Calculated properties

compound; symmetry; functional; remark; result
CaLaRu₄Si₄ (calcium lanthanum ruthenium silicide); No. 123; r2SCAN; -; "volumetric mass density 6.64 g/cc; energy above the lowest-energy combination of other phases 4 meV per atom; atomisation energy per atom 5.85 eV/atom; density of states at the Fermi level 0.44 per eV per atom"
RbCu₂Si (rubidium copper silicide); No. 166; r2SCAN; -; ρ(300 K) for 8 nm × 8 nm wire from r2SCAN 21.7 uOhm cm
alpha-PbSnF₄; No. 129; the Bethe-Salpeter equation (on r2SCAN's bands); -; "total oscillator strength of the lowest bright exciton 6.80 per nm³; E(S1) − E(T1) 555.1 meV; lowest singlet exciton binding energy from the Bethe–Salpeter equation 0.658 eV; splitting between the lowest singlet and the lowest bright exciton 0.000 meV"
LiI·H₂O; No. 51; r2SCAN+rVV10; with a line 91% as strong at 202 cm⁻¹; dominant Raman peak position (120–400 cm⁻¹ window) 253 cm-1
Cs₂CaGeBr₆; No. 186; r2SCAN+rVV10; -; magnetic moment per atom 0.00 μB/atom
Zr2InC MAX phase; P63/mmc; r2SCAN+rVV10, for the best-conducting or the mean polarisation; -; energy of the first plasmon for the polarisation of highest conductivity or averaged over polarisations 15.63 eV
LaScCd2In2; P3m1; phonons alone in PBEsol, at 300 K; -; 300 K mean free path of conduction electrons 15.2 nm
NaLi₄I₅ (sodium lithium iodide); No. 36; r2SCAN+rVV10; -; formation energy -1.36 eV/atom
KSbBr₄; No. 13; r2SCAN+rVV10 with independent particles and HSE06's gap; -; "ε∞ (IPA) 4.39; reciprocal dispersive power 11.4; polarization anisotropy of the absorption onset 0.05 eV; linear absorption coefficient at a wavelength of 589 nm 0.00 per μm"
CaAgI (calcium silver iodide); No. 164; r2SCAN+rVV10; -; "energy width ΔE of the transparent range above the lowest plasmon resonance 0.00 eV; width of the photon-energy range with indefinite permittivity 0.52 eV; chroma 31; CIELAB lightness 59; a* 11; b* component in CIE L*a*b* color space 29"
Sr₂PBr; No. 166; r2SCAN+rVV10; -; formation energy -1.83 eV/atom
NaCe₂N₃ (sodium cerium nitride); No. 71; r2SCAN; -; magnetic moment per atom 0.00 μB/atom
Ba₂OS; No. 129; rev-vdW-DF2; -; atomic volume 27.9 Å^3/atom
Sc-Ta-Sn compound ScTaSn; No. 139; r2SCAN; the magnetic order is undecided; "max. atomic moment 0.09 μB; magnetisation μ0M 0.04 T; abs((N_↑ − N_↓)/(N_↑ + N_↓)) at EF 10 %; E(lowest non-FM order) − E(FM) 1 meV per magnetic atom"
Ba-Bi compound BaBi₃; No. 221; r2SCAN; -; "Fermi velocity (RMS average) 10.01 10⁵ m/s; middle plasma frequency divided by the lowest 1.0"
LaBiSe₃ (lanthanum bismuth selenide); No. 62; r2SCAN; -; formation energy -1.36 eV/atom